* Pt₂Cu₃Ni₃ [Fmmm, #69]: r2SCAN average distance between Cu and its 12 nearest neighbours 2.583 Å
* Mg₄Cu₃AgAl₄ [P2/m, #10]: r2SCAN average distance between Cu and its 12 nearest neighbours 2.793 Å, average distance between Ag and its 12 nearest neighbours 2.828 Å
* Co9Cu2Pd [Immm]: r2SCAN average distance between Cu and its 12 nearest neighbours 2.510 Å